First-principles data

We ran DFT-r2SCAN on substitutional S at the Ir site of the Σ5 (310)[001] symmetric tilt grain boundary in CsCl-type IrAl (solute at the Ir site with the most free volume, 1 atom per 0.85 nm²) (remark: not checked against measurements; the solute relaxes over 1 Å off that site) and found that its impurity segregation energy with respect to a substitutional lattice site in bulk IrAl (negative if bound) is -2.12 eV.